Computed values

1. Co2Al5 (space group P6_3/mmc), Ag-for-Co substitution (AgCo) (12-fold site), 1 in 8: HISS D(E) averaged from about 0.4 eV below to about 0.4 eV above EF 0.204 states/eV per atom
2. CoRuCuAl3 (space group I4/mmm): PBEsol (remark: doubtful: the average over energy may be far from the value at the Fermi level itself, and can even change the other way) D(E) averaged from about 0.4 eV below to about 0.4 eV above EF 0.358 states/eV per atom
3. iridium (Ir) (space group I4/mmm), substitutional Re atom (ReIr), 1 in 36: rev-vdW-DF2 D(E) averaged from about 0.4 eV below to about 0.4 eV above EF 0.919 states/eV per atom
4. HfSeTe (space group P3m1), Br-for-Se substitution (BrSe) (site 1 of 4), 1 in 16: HSE12s D(E) averaged from about 0.4 eV below to about 0.4 eV above EF 0.192 states/eV per atom
5. TaMo3Se7Te (space group P1), As-for-Se substitution (AsSe) (site 1 of 7), 1 in 14: r2SCAN+D3(BJ)-ATM+SOC D(E) averaged from about 0.4 eV below to about 0.4 eV above EF 0.425 states/eV per atom
6. Hf3Ta2NbN6 (space group P3m1): SCAN+rVV10 D(E) averaged from about 0.4 eV below to about 0.4 eV above EF 0.275 states/eV per atom
7. Hf3Ti2VN6 (space group P3m1): BEEF-vdW D(E) averaged from about 0.4 eV below to about 0.4 eV above EF 0.464 states/eV per atom
8. Y6VO12 (space group R-3), neutral O vacancy (Vac_O) (next to 4 Y), 38-atom cell: PBEsol D(E) averaged from about 0.4 eV below to about 0.4 eV above EF 0.001 states/eV per atom, maximum local spin moment 0.000 Bohr magnetons
9. YAg4Al8 (space group C2/m), neutral Al vacancy (VAl) (14-fold site), 26-atom cell: v2-sregTM D(E) averaged from about 0.4 eV below to about 0.4 eV above EF 0.284 states/eV per atom
10. LaMnAl11 (space group P-1): r2SCAN D(E) averaged from about 0.4 eV below to about 0.4 eV above EF 0.444 states/eV per atom
11. Li2Ta3N5 (space group C2/m): MS-B86bl D(E) averaged from about 0.4 eV below to about 0.4 eV above EF 0.169 states/eV per atom
12. Chevrel phase CaMo6S8, P-for-S substitution (PS) (next to 1 Ca and 3 Mo), 1 in 16: SG4 D(E) averaged from about 0.4 eV below to about 0.4 eV above EF 0.539 states/eV per atom
13. Ge7C (space group P-43m), neutral C vacancy, 32-atom cell: GFN1-xTB (tight binding) D(E) averaged from about 0.4 eV below to about 0.4 eV above EF 0.407 states/eV per atom
14. LaFeSi2 (space group Cmcm), As-for-Si substitution (AsSi) (5-fold site), 1 in 16: r2SCAN D(E) averaged from about 0.4 eV below to about 0.4 eV above EF 0.524 states/eV per atom
15. VSnS2Se2 (space group Pm): BEEF-vdW D(E) averaged from about 0.4 eV below to about 0.4 eV above EF 0.537 states/eV per atom, spin polarization near EF 49.28 %, maximum local spin moment 0.998 Bohr magnetons
16. Ta6Nb2CN3 (space group P2/m), neutral N vacancy (VN) (site 1 of 3), 24-atom cell: PBEsol D(E) averaged from about 0.4 eV below to about 0.4 eV above EF 0.526 states/eV per atom
17. TiCuAl (space group P-6m2): HSE06 D(E) averaged from about 0.4 eV below to about 0.4 eV above EF 0.529 states/eV per atom
18. Ta2WMoS8 (space group P3m1), Sb-for-Ta substitution (SbTa) (site 1 of 2), 1 in 6: HSE06 D(E) averaged from about 0.4 eV below to about 0.4 eV above EF 0.249 states/eV per atom
19. V5W4 (space group I4/mmm), Mo-for-vanadium substitution (Mo_V) (8-fold site), 1 in 15: r2SCAN D(E) averaged from about 0.4 eV below to about 0.4 eV above EF 0.961 states/eV per atom
20. ordered Ta0.75Nb0.25Ru (space group P4/mmm), Pt-for-Ru substitution (PtRu) (site 4 of 4), 12.5% Pt: HSE06 D(E) averaged from about 0.4 eV below to about 0.4 eV above EF 0.587 states/eV per atom
21. LaRhAl5 (space group P4/mmm), Zn-for-Al substitution (ZnAl) (3-fold site), 1 in 20: r2SCAN+SOC D(E) averaged from about 0.4 eV below to about 0.4 eV above EF 0.278 states/eV per atom
22. PdNi2Sn (space group P4/mmm), Ag-for-Pd substitution (AgPd), 1 in 8: r2SCAN (remark: doubtful: the average over energy may be far from the value at the Fermi level itself, and can even change the other way) D(E) averaged from about 0.4 eV below to about 0.4 eV above EF 0.577 states/eV per atom
23. Co3Pt4Ni (space group I4/mmm), neutral Co vacancy (VCo) (next to 4 Ni and 8 Pt), 32-atom cell: PBEsol D(E) averaged from about 0.4 eV below to about 0.4 eV above EF 1.210 states/eV per atom, spin polarization near EF -43.46 %, total spin moment ms of the cell 29.9 Bohr magnetons, maximum local spin moment 1.956 Bohr magnetons
24. Zr2BTe (space group P6_3/mmc), neutral Zr vacancy (VZr), 32-atom cell: PBEsol D(E) averaged from about 0.4 eV below to about 0.4 eV above EF 0.491 states/eV per atom